Q: What does r2SCAN give for GaPS2TeSe (P1, no. 1) (in the AlPS2TeSe lattice)?
A: The ⟨d<sub>NN</sub>⟩ is 2.196 Å and the average Ga-site bond length (4 nearest neighbors) is 2.420 Å.

Q: What does HSE06 give for HfPdAgAl (F-43m) (under 5 GPa) (remark: without LO-TO splitting)?
A: The highest Γ-point phonon frequency is 239 cm-1.

Task: estimate the MVS result for ordered CdS<sub>0.6</sub>Se<sub>0.4</sub> (I-4m2) (uniaxial [001] strain of -2%).
Answer: calculated energy gap 1.98 eV

Q: What does PBEsol+D3 give for CO2 (P42/mnm) (at 6 GPa)?
A: The lowest Γ-point phonon frequency excluding acoustic modes (imaginary reported as negative) is 157.3 cm-1.